- initially clean a-InGaZnO$_4$ carrying 7.7 HCl per square nanometre, recoil ejection of ZnCl from the surface, kick along the outward normal to the group ZnCl as a whole with ligands that it shared with its neighbours, which has 1 Zn-O, 2 Zn-Cl and 1 Cl-Zn bonds to the surface and whose Zn lies 0.91 Å below the highest atom, 1.16 nm² cell at 0 K, one trajectory after a recoil of 5.208 eV, the departing fragment being the kicked atoms with any ligands that hung on them, less any that have broken away: r2SCAN molecular dynamics (remark: may be off, as the trajectory didn't conserve energy well; a learned potential made the glass) F$_{restore}$ on the departing fragment, t = 227.8 fs -0.45 eV/Å, F$_{restore}$ on the departing fragment, t = 284.8 fs 1.82 eV/Å
- Si(111), with one H on each top Si atom, then modified (H replaced by I: 5.2 per nm²), recoil ejection of SiI from the surface, kick along the outward normal to the group SiI as a whole, which has 3 Si-Si bonds to the surface and whose Si lies 2.45 Å below the highest atom, 1.15 nm² cell at 0 K, one trajectory after a recoil of 29.17 eV, the departing fragment being the kicked atoms with any ligands that hung on them, less any that have broken away: r2SCAN molecular dynamics F$_{restore}$ on the departing fragment, t = 64.91 fs 1.28 eV/Å, F$_{restore}$ on the departing fragment, t = 74.87 fs 0.88 eV/Å, F$_{restore}$ on the departing fragment, t = 124.79 fs -0.06 eV/Å